Computed values

Ta3Nb2CN4 [No. 156] / DFT (PBEsol) / bulk elastic modulus 340 GPa
Li2BaHfO4 (lithium barium hafnium oxide) [No. 121] / MACE-MPA-0 (machine-learned potential) / bulk elastic modulus 64 GPa
RbNaZnSe2 (rubidium sodium zinc selenide) [No. 119] / DFT (PBEsol) / bulk elastic modulus 24 GPa
MgCdZn3O5 (magnesium cadmium zinc oxide) [No. 160] / MACE-MPA-0+D3(BJ) (machine-learned potential) / bulk elastic modulus 121 GPa
AgCuZnSnTe4 [No. 82] / PET-MAD-S 1.6 (machine-learned potential) / bulk elastic modulus 45 GPa
Mg4Cu2In [R-3m] / PET-MAD-S 1.6 (machine-learned potential) / bulk elastic modulus 51 GPa
YAlN2 (yttrium aluminum nitride) [No. 10] / PET-MAD-S 1.6 (machine-learned potential) / bulk elastic modulus 174 GPa
PtAg5 [P-62m] / DFT (PBEsol) / bulk elastic modulus 140 GPa
NaLiCd3O4 (sodium lithium cadmium oxide) [No. 8] / MACE-MPA-0 (machine-learned potential) / bulk elastic modulus 58 GPa
TaNb5C3 (tantalum niobium carbide) [No. 8] / PET-OMAD-S (machine-learned potential) / bulk elastic modulus 230 GPa
InAl2P2As [No. 8] / DFT (r2SCAN) / bulk elastic modulus 79 GPa
Nb-W-Mo compound NbWMo4 [No. 156] / PET-MAD-S 1.6 (machine-learned potential) / bulk elastic modulus 178 GPa
Sc3ZnGa3Ge2 (scandium zinc gallium germanide) [No. 189] / DFT (PBEsol) / bulk elastic modulus 91 GPa
Zn2In2O5 (zinc indium oxide) [No. 160] / MACE-MPA-0 (machine-learned potential) / bulk elastic modulus 134 GPa
Mo3S5Se [P3m1] / rVV10 / bulk elastic modulus 56 GPa
InAlSe3 (indium aluminum selenide) [No. 161] / DFT (PBEsol) / bulk elastic modulus 71 GPa
ScZrRuCu [F-43m] / MACE-MPA-0 (machine-learned potential) / bulk elastic modulus 133 GPa
HfNbC2 [R3m] / PET-OMat-S (machine-learned potential) / bulk elastic modulus 240 GPa
ZrHfNbN3 [P3m1] / DFT (PBEsol) / bulk elastic modulus 292 GPa
Zr-Pd-Ga compound ZrPd5Ga [No. 123] / SevenNet-0 (machine-learned potential) / bulk elastic modulus 152 GPa
Ir-Pd-Pt compound Ir4PdPt3 [No. 139] / DFT (PBEsol) / bulk elastic modulus 325 GPa
SnPb2O6 [C2/m] / DFT (PBEsol) / bulk elastic modulus 86 GPa
HfZrAu4Cu2Zn4 [No. 12] / DFT (PBEsol) / bulk elastic modulus 141 GPa
Mn-Pd-Ni compound MnPdNi4 [No. 216] / MACE-MPA-0 (machine-learned potential) / bulk elastic modulus 164 GPa